Computed values

Within r2SCAN+rVV10, the InMg2LiTe4(1 0 3) surface (I-42m) is found to have a specific surface energy of 0.6 J m-2.
Within r2SCAN+rVV10, the (130) surface of CsSmCdSe3 (Cmcm) is found to have a specific surface energy of 0.4 J m-2.
Within DFT-r2SCAN, the (231) surface of Nb3Si (I-4) is found to have a specific surface energy of 2.5 J m-2.
Within r2SCAN+rVV10, the PdNa2S2(0 2 1) surface (Cmc21) is found to have a specific surface energy of 0.6 J m-2.
the Al3Cr(1 1 1) surface (Pm-3m) was studied in DFT-r2SCAN, where its specific surface energy equals 1.1 J m-2.
the Al3Fe8(11-20) surface (R-3m) was studied in DFT-r2SCAN, where its specific surface energy equals 2.2 J m-2.
Within DFT-r2SCAN, the RuFeLaSrO6(0 1 1) surface (Pc) (remark: may be polar) is found to have a specific surface energy of 1.3 J m-2.
Within r2SCAN+rVV10, the K3BrCl2(1 1 0) surface (Immm) is found to have a specific surface energy of 0.3 J m-2.
the Mn6TbGe6(10-10) surface (P6/mmm) was studied in DFT-r2SCAN, where its specific surface energy equals 1.4 J m-2.
the Sn6CsTe8(0 1 0) surface (Immm) was studied in r2SCAN+rVV10, where its specific surface energy equals 0.3 J m-2.
the SnAg2Te2Se(2 0 1) surface (Cmc21) was studied in r2SCAN+rVV10 (remark: perhaps lowered by a distortion), where its specific surface energy equals 0.4 J m-2.
the Zr2Hf3Si4(1 1 2) surface (P41212) was studied in DFT-r2SCAN, where its specific surface energy equals 2.2 J m-2.